Simulation summary

## Si2CGe (P3m1), at 8 GPa
GFN1-xTB (tight binding) results
remark: doubtful: it relaxed to a cell whose proportions differ from the given one's by over 8%
DOS near E_F (about ±0.2 eV): 0.103 states/eV per atom

## GeZnO2 (#129)
PBE results
DOS near E_F (about ±0.2 eV): 0.145 states/eV per atom

## AgZrSiAs (#129)
LDA results
DOS near E_F (about ±0.2 eV): 0.222 states/eV per atom

## orthorhombic platinum monosilicide, under +1.5% shear between [001] and [100]
PBE results
DOS near E_F (about ±0.2 eV): 0.235 states/eV per atom
E_strain: 0.963 meV/atom
stress in shear: 1.345 GPa

## iron nickel boride FeNiB2 (#26)
PBEsol results
remark: doubtful
DOS near E_F (about ±0.2 eV): 0.218 states/eV per atom

## Sc-Nb-Sn compound ScNbSn4 (#97), biaxial ε_∥ = +0.75%, (110) plane
optB88-vdW results
DOS near E_F (about ±0.2 eV): 0.733 states/eV per atom

## CSi3 (#156)
PBEsol results
DOS near E_F (about ±0.2 eV): 0.247 states/eV per atom
average Fermi velocity: 5.553 10⁵ m/s

## hafnium tantalum niobium carbide HfTaNb2C4 (#187), -0.75% uniaxial deformation along [0001]
PBEsol results
DOS near E_F (about ±0.2 eV): 0.315 states/eV per atom